First-principles data

Within rev-vdW-DF2, SiH2I2 adsorbed on Si-terminated NbSi2(10-12) (remark: an adsorbate has partly split; some starts fell apart, so it may be short-lived) is found to have a minimum adsorbate–surface I–Nb distance of 3.00 Å, a minimum adsorbate–surface I–Si distance of 3.12 Å, a shortest Si(adsorbate)–Si(surface) bond length of 2.35 Å, a max. I-Si bond length (adsorbate) of 3.12 Å and an intra-adsorbate Si–H bond length of 1.49 Å.